Calculated properties

MACE-MPA-0 (machine-learned potential) run on BaFeZnF6 in P312 finished: elastic stiffness c44 = 27.40 GPa, Poisson's ratio ν_H in the Hill approximation = 0.356, longitudinal sound velocity v_l (polycrystalline) = 4.195 km/s, transverse acoustic velocity v_T in polycrystalline form = 1.982 km/s, θ_D from elastic constants = 260.9 K
N12 run on Ir3Ru in Pm-3m (remark: doubtful) finished: average Fermi velocity = 6.223 10⁵ m/s
GGA-PBEsol run on HfTaTi3Ir in R3m finished: mean density of states in a window of roughly ±0.4 eV centred on E_F = 0.966 states/eV per atom, maximum zone-centre phonon frequency ω_max of the modelled cell = 395.8 1/cm, mixing energy relative to Ta2Ti3Ir and Hf2Ti3Ir in the R-3m structure = -0.036 meV atom⁻¹
r²SCAN run on Au2CdSnS3Se in Cm finished: lowest zone-center optical phonon frequency (negative if imaginary) = 16.75 1/cm
vdW-DF2 run on Ir2CuZn in P4mm, uniaxially strained by -0.75% along [100] finished: V/N = 15.1 Å3/atom
HISS run on Cs2SnHgBr6 in R-3, +3.6% isotropic strain within the (0001) plane finished: theoretical bandgap energy = 1.23 eV
r2SCAN-L run on AuGeAs2 in C2/m, at 10 GPa finished: V/N = 18.4 Å3/atom
r²SCAN run on PbSc2RuO6 in R3, +1% isotropic strain within the (0001) plane finished: lowest zone-center optical phonon frequency (negative if imaginary) = -416.4 1/cm
r2SCAN+D3(BJ) run on AlB2-type scandium diboride finished: mean density of states in a window of roughly ±0.4 eV centred on E_F = 0.271 states/eV per atom, isotropically averaged Drude plasma energy = 5.612 eV, basal-plane Drude plasma energy ħω_p = 5.740 eV, intraband plasma frequency ω_p (E ∥ c) = 5.348 eV, ρ_0λ averaged over transport directions = 10.50 10⁻¹⁶ Ω m², ρ_0λ within the basal plane = 9.878 10⁻¹⁶ Ω m²
GGA-PBEsol run on ordered HgSe0.25Te0.75 in P-4m2 (remark: metallic, and in good metals electrons carry most of the heat; the lattice part leaves out scattering by electrons, so may be too high) finished: lowest zone-center optical phonon frequency (negative if imaginary) = 16.50 1/cm, direction-averaged lattice contribution to the thermal conductivity at room temperature = 1.052 W m⁻¹ K⁻¹, κ_lat ⊥ c at room temperature = 1.096 W m⁻¹ K⁻¹, c-axis phonon thermal conductivity κ_ph at room temperature = 0.963 W m⁻¹ K⁻¹, average κ_L at room temperature (isotopically pure) = 1.054 W m⁻¹ K⁻¹
SevenNet-l3i5 (machine-learned potential) run on Ta4VN5 in P-6m2 (remark: without LO-TO splitting) finished: maximum zone-center phonon frequency (no LO-TO splitting) = 673 1/cm
DD-PBE0 run on zinc-blende gallium nitride in F-43m, uniaxially strained by +1.5% along [111] finished: theoretical bandgap energy = 2.87 eV; vs experiment: unstrained GaN (cubic, F-43m): band gap 3.23 eV (300 K)
HSE run on CdZnSeTe in I212121 finished: theoretical lowest direct band-gap energy E_dir = 1.591 eV
GAM run on cesium hexafluoroaurate (CsAuF6) in R-3, -1% isotropic strain within the (10-10) plane finished: ⟨ε_∞⟩ = 2.564, directionally averaged long-wavelength refractive index = 1.601
GGA-PBEsol run on HfZrCSi in Pmn21 finished: theoretical density = 8.290 g/cm3, mean nearest-neighbour distance = 2.367 Å, unit-cell parameter a = 3.222 Å, b lattice parameter = 7.107 Å, unit cell dimension c = 5.420 Å, average nearest-neighbor distance at the 6-coordinate Zr site = 2.557 Å
GGA-PBEsol run on Ti2NiPt in P4mm finished: elastic stiffness c13 = 135.5 GPa, elastic stiffness c33 = 264.6 GPa, elastic stiffness c44 = 79.08 GPa, Poisson's ratio ν_H in the Hill approximation = 0.350
HSE run on CsYIn2Br6 in R3 finished: θ_D from elastic constants = 71.28 K
GGA-PBEsol run on Cs2KRbAu4Se4 in Imm2 finished: ⟨ε_∞⟩ = 4.879, directionally averaged long-wavelength refractive index = 2.209
PBE0 run on AlB4N3P2 in Imm2 finished: theoretical bandgap energy = 2.48 eV
r²SCAN run on zinc-blende magnesium selenide in F-43m finished: V/N = 26.2 Å3/atom
r2SCAN0 run on Mg2Zn2S3Se in Pm, -0.8% uniaxial strain along [010] finished: theoretical lowest direct band-gap energy E_dir = 4.390 eV
SevenNet-l3i5 (machine-learned potential) run on CaAuP in P63/mmc finished: formation energy from the elements = -0.90 eV atom⁻¹
r²SCAN run on LiHg2AlSe4 in I-4 finished: unit-cell parameter a = 5.906 Å, unit cell dimension c = 11.91 Å, theoretical density = 6.003 g/cm3, mean nearest-neighbour distance = 2.485 Å
HSE run on TmAgSe2 in P-421m (remark: doubtful) finished: theoretical bandgap energy = 1.43 eV